PBEsol+SOC run on orthorhombic U4SbPN4 (Cmmm, #65) (remark: doubtful: the cells may be in different spin or electronic states, so their differences needn't come from the stated change) finished: excess enthalpy over a mechanical mixture of I4/mmm U2SbN2 and I4/mmm U2PN2 = 28.82 meV atom⁻¹